When In(NMe2)3 adsorbed on hydroxylated wurtzite ZnO(10-10), with 3.0 terminal OH, 3.0 bridging OH and 3.0 H2O per nm² (non-dissociative adsorption, θ = 0.75 nm⁻²) is calculated with RPBE-D3//r2SCAN+rVV10 (remark: not checked against measurements; counts from the monomer, though the vapour can be largely dimers; at best metastable, as a reacted form is lower in r2SCAN+rVV10; a bond of the surface opens), the adsorption energy, negative when adsorption is favourable is -1.66 eV.
We ran rev-vdW-DF2//r2SCAN+rVV10 on GeH4 adsorbed on hydroxylated anatase TiO2(001), with 4.7 terminal OH per nm² (coverage 0.78 per nm², intact) (remark: not checked against measurements; the real surface's reconstruction is left out) and found that its adsorption energy, negative when adsorption is favourable is -0.21 eV.
We ran rev-vdW-DF2 on atomic iodine adsorbed on RhAl(110) exposing both Al and Rh atoms (remark: this method missed its lab check) and found that its surface binding energy of the adsorbate, Eb (negative if bound) is -3.13 eV and its formation energy with HI(g) and H₂(g) as reference states is -2.00 eV.
We ran rev-vdW-DF2 on 1,3-dimethylimidazol-2-ylidene adsorbed on Mo(110), with half a layer of O in threefold hollows (2×1) (non-dissociative adsorption, θ = 0.89 nm⁻²) (remark: not checked against measurements) and found that its adsorption energy, negative when adsorption is favourable is -1.78 eV.
We ran r2SCAN+rVV10 on C₂H₂/c-TaN(100), clean surface, distorted (non-dissociative adsorption, θ = 0.65 nm⁻²) (remark: this method missed its lab check; the thin slab distorts; the surface is metastable, as it has a lower form; a bond of the surface opens) and found that its adsorption energy, negative when adsorption is favourable is -2.65 eV.
We ran HSE06-D3//r2SCAN+rVV10 on SiCl4 adsorbed on GaN(0001), with OH on three in four of the top Ga atoms and H2O on the rest (coverage 0.95 per nm², intact) (remark: not checked against measurements; partly dissociated, with a bond stretched by over 18%; the slab has an unscreened polarization field; the surface is metastable, as it has a lower form; at best metastable, as a reacted form is lower in r2SCAN+rVV10; a bond of the surface opens) and found that its adsorption energy, negative when adsorption is favourable is -0.93 eV.
We ran r2SCAN+rVV10//rev-vdW-DF2 on CO* on N/Ti-terminated TiN(100) (remark: the same calculation in rev-vdW-DF2 missed its lab check) and found that its surface binding energy of the adsorbate, Eb (negative if bound) is -0.94 eV and its formation energy w.r.t. CH₄(g) + H₂O(g) + H₂(g) is 2.13 eV.
When OH adsorbed on the bare (100) facet of Cu (non-dissociative adsorption, θ = 0.99 nm⁻²) is calculated with RPBE (remark: the same calculation in r2SCAN+rVV10 missed its lab check), the adsorption energy, negative when adsorption is favourable is -2.75 eV.
We ran rev-vdW-DF2 on SiH₂Cl₂ coadsorbed with a pre-existing acetylacetonate adlayer (1.9 acac per nm²) on a Ni/Si-terminated NiSi(111) slab (1.54 nm² cell, acac: acetylacetonate) (remark: this method missed its lab check on clean surfaces) and found that its surface binding energy of the adsorbate, Eb (negative if bound) is -0.52 eV.
When MeSH adsorbed on bare RuAl(110) (non-dissociative adsorption, θ = 1.00 nm⁻²) is calculated with vdW-DF2 (remark: the same calculation in r2SCAN+rVV10 missed its lab check; at best metastable, as a reacted form is lower in r2SCAN+rVV10), the adsorption energy, negative when adsorption is favourable is -0.71 eV.
When Cu(iPr-amd) adsorbed on Al-terminated θ-CuAl2(001) precovered with 3.8 CH3 per nm² (1.83 nm² cell, iPr-amd: N,N'-diisopropylacetamidinate) is calculated with RPBE//rev-vdW-DF2 (remark: the same calculation in rev-vdW-DF2 missed its lab check on clean surfaces; the surface itself rearranges; the layer rearranges into a lower form than its reference; the search may have missed a lower arrangement of the layer), the surface binding energy of the adsorbate, Eb (negative if bound) is -2.46 eV and the weakening of adsorption relative to the clean surface (positive if weaker) is 0.41 eV.
We ran r2SCAN+rVV10 on adsorbed HF on Ge(110):H with every surface Ge site bearing one H (non-dissociative adsorption, θ = 0.74 nm⁻²) (remark: not checked against measurements) and found that its adsorption energy, negative when adsorption is favourable is -0.16 eV.